First-principles data

HSE06 on r2SCAN geometries predicts that the O atom (of those within 4 Å) whose 1s level changes most at an O vacancy (charge +2) in a-InGaZnO₄ (cooling rate 270 K/ps) (remark: such values missed their lab check; a learned potential made the glass; some sites aren't minima in HSE06; some sites include a lasting rearrangement of the glass) has a site-averaged magnitude of C_Q for ¹⁷O coordinated to 1 In and 2 Ga (6 sites) of 5.80 MHz and a size of the quadrupole coupling C_Q of ¹⁷O (mean over the 5 sites where it's bonded to 1 In, 1 Ga and 2 Zn) of 3.17 MHz.